Calculated properties

formula	symmetry	theory	ρλ [10⁻¹⁶ Ω m²]	best-axis ρλ product [10⁻¹⁶ Ω m²]	resistivity–mean free path product along the least favorable axis [10⁻¹⁶ Ω m²]	spin polarization of the current (negative for minority spin) [%]
TiPd3	I4/mmm	GGA-PBEsol	14.9	13.8	15.5	0.00
hexagonal CoAl3	P63/mmc	r²SCAN	24.5	24.5	24.6	0.00